According to DFT-PBEsol, Mg substituting for Rh in Rh (Fm-3m) (1 in 27) has a near-Fermi-level density of states (DOS, window half-width ≈ 0.4 eV) of 1.364 states/eV per atom. At the DFT-HSE06 level, In3S4 (Fd-3m) shows a near-Fermi-level density of states (DOS, window half-width ≈ 0.4 eV) of 0.296 states/eV per atom. According to DFT-PBEsol, Fe6IrAl (C2/m) has a near-Fermi-level density of states (DOS, window half-width ≈ 0.4 eV) of 0.860 states/eV per atom, a spin polarisation near the Fermi level of -13.94 % and a largest local magnetic moment (spin contribution) of 2.455 μ_B. At the N12 level, a neutral Sc-on-Hf antisite defect (ScHf) in Sc3HfCu2 (P4/mmm) (24-atom cell) shows a near-Fermi-level density of states (DOS, window half-width ≈ 0.4 eV) of 1.119 states/eV per atom. According to WC, AuAg12Sn3 (Amm2) has a near-Fermi-level density of states (DOS, window half-width ≈ 0.4 eV) of 0.287 states/eV per atom. At the optB88-vdW level, Ta substituting for W (next to 6 Ti and 8 W) in Ti2W5 (R-3m) (20% Ta) shows a near-Fermi-level density of states (DOS, window half-width ≈ 0.4 eV) of 1.024 states/eV per atom. At the DFT-r2SCAN level, a neutral Ti vacancy (14-fold site) in Ti5Ge3 (Fmmm) (32-atom cell) shows a near-Fermi-level density of states (DOS, window half-width ≈ 0.4 eV) of 0.952 states/eV per atom. At the rMS-RPBEl level, Mg6Pd8SbAs (P2/m) shows a near-Fermi-level density of states (DOS, window half-width ≈ 0.4 eV) of 0.342 states/eV per atom. At the r²SCAN+SOC level, BaSrPd2Ga2 (P-3m1) shows a near-Fermi-level density of states (DOS, window half-width ≈ 0.4 eV) of 0.698 states/eV per atom. According to vdW-DF-C09, substitutional Sn on the Sb site (SnSb) in CoNi2Sb (P4/mmm) (25% Sn) has a near-Fermi-level density of states (DOS, window half-width ≈ 0.4 eV) of 1.057 states/eV per atom. According to OFR2, a neutral Hf-on-Y antisite in Y2HfIr3 (P4/mmm) (24-atom cell) has a near-Fermi-level density of states (DOS, window half-width ≈ 0.4 eV) of 0.561 states/eV per atom. At the WC level, Y4Ni2SiGe3 (Cm) shows a near-Fermi-level density of states (DOS, window half-width ≈ 0.4 eV) of 0.648 states/eV per atom.